1. beta-silicon nitride (space group P6$_{3}$/m), titanium–hydrogen defect pair (Ti$_{Si}$–H$_{i}$), charge -1, Cs symmetry, atom: the defect's H, with 1 Ti, 2 Si and 3 N as neighbours: DFT (r2SCAN) on-site force constant along the stiffest axis (all other atoms fixed) 10.7 eV/Å², middle eigenvalue of the on-site force-constant matrix with all other atoms held fixed 9.68 eV/Å², lowest eigenvalue of the single-atom Hessian (all other atoms frozen) 6.77 eV/Å², E$_{ZP}$(H) − E$_{ZP}$(D) in the harmonic approximation 84 meV
2. hexagonal gallium nitride, hydrogen–nitrogen defect pair (H$_{i}$–N$_{i}$), charge 0, C1 symmetry, atom: the defect's N, with 1 N and 2 Ga as neighbours: DFT (r2SCAN) on-site force constant along the stiffest axis (all other atoms fixed) 38.7 eV/Å², middle eigenvalue of the on-site force-constant matrix with all other atoms held fixed 32.1 eV/Å², lowest eigenvalue of the single-atom Hessian (all other atoms frozen) 5.87 eV/Å²
3. silicon-I, antimony–nitrogen defect pair (Sb$_{Si}$–N$_{i}$), charge +2, Cs symmetry, atom: the defect's N, with 3 Si as neighbours: DFT (r2SCAN) on-site force constant along the stiffest axis (all other atoms fixed) 30.3 eV/Å², middle eigenvalue of the on-site force-constant matrix with all other atoms held fixed 28.6 eV/Å², lowest eigenvalue of the single-atom Hessian (all other atoms frozen) 3.55 eV/Å²
4. bixbyite indium oxide (space group Ia-3), nitrogen–silicon defect pair (N$_{O}$–Si$_{In}$), charge 0, C1 symmetry, atom: the defect's Si, with 3 O and 1 N as neighbours: DFT (r2SCAN) (remark: the structure may be metastable in r2SCAN) on-site force constant along the stiffest axis (all other atoms fixed) 32.5 eV/Å², middle eigenvalue of the on-site force-constant matrix with all other atoms held fixed 29.7 eV/Å², lowest eigenvalue of the single-atom Hessian (all other atoms frozen) 26.9 eV/Å²